Computed values

At the r²SCAN+rVV10 level, Pm-3m YPd3(111) on Fm-3m Na2O(111) shows a minimum atom–atom distance between film and substrate of 2.10 Å and an interfacial dipole energy of 2.35 eV.